Simulation summary

Cd2HgSe2S [P3m1, No. 156] / PBEsol0 (remark: doubtful: it includes the strain energy of another functional's geometry) / energy of mixing ΔE_mix (reference states: Cd2HgS3 and Cd2HgSe3, both in space group P3m1) -0.252 meV per atom
Cd4Hg2SeS5 [P3m1, No. 156] / PBEsol0 (remark: doubtful: it includes the strain energy of another functional's geometry) / energy of mixing ΔE_mix (reference states: Cd2HgS3 and Cd2HgSe3, both in space group P3m1) 8.220 meV per atom